Task: estimate the r2SCAN+rVV10 result for Ra2CdO3 [Imm2].
Answer: density 8.41 g/cm³, energy above competing phases 50 meV/atom and cohesive energy 4.33 eV/atom

Q: What does r²SCAN give for Pt7Ge [I-42m]?
A: The density is 19.51 g/cm³, the cohesive energy is 5.58 eV/atom and the states at Fermi level is 1.166 per eV per atom.

Task: estimate the r²SCAN result for Sr2As7I [P213].
Answer: density 4.88 g/cm³, energy above competing phases -6 meV/atom and cohesive energy 3.23 eV/atom

Task: estimate the r²SCAN result for TlGaO2 [Ima2].
Answer: density 8.09 g/cm³, energy above competing phases -17 meV/atom and cohesive energy 4.22 eV/atom

Q: What does r2SCAN+rVV10 give for RbSbS2 [C2/c]?
A: The density is 3.56 g/cm³ and the cohesive energy is 3.30 eV/atom.

Q: What does r2SCAN+rVV10 give for Ti2In2O [P-3m1]?
A: The density is 6.94 g/cm³, the energy above competing phases is 226 meV/atom, the cohesive energy is 4.68 eV/atom and the states at Fermi level is 0.73 per eV per atom.

Task: estimate the r²SCAN result for MoReIr2 [Cmcm].
Answer: density 19.10 g/cm³, energy above competing phases -34 meV/atom, cohesive energy 7.22 eV/atom and states at Fermi level 0.47 per eV per atom

Task: estimate the r²SCAN result for Hf2Ni2InSb [I-42d].
Answer: density 10.53 g/cm³, energy above competing phases -78 meV/atom and cohesive energy 5.14 eV/atom

Q: What does r²SCAN give for Ta7Nb12N20 [P-6m2]?
A: The density is 10.51 g/cm³, the energy above competing phases is 66 meV/atom, the cohesive energy is 7.14 eV/atom and the states at Fermi level is 0.15 per eV per atom.

Q: What does r²SCAN give for bct triiron boride?
A: The density is 7.53 g/cm³, the energy above competing phases is 37 meV/atom, the cohesive energy is 5.19 eV/atom and the states at Fermi level is 0.50 per eV per atom.
As measured, it has a density of 7.3 g/cm³ (tetragonal, theoretical density).

Task: estimate the r2SCAN+U result for FeScSi2O7 [C2].
Answer: density 3.67 g/cm³ and energy above competing phases 26 meV/atom

Task: estimate the PBEsol result for ThV53 [Pm-3m].
Answer: density 6.85 g/cm³, energy above competing phases 23 meV/atom and states at Fermi level 1.55 per eV per atom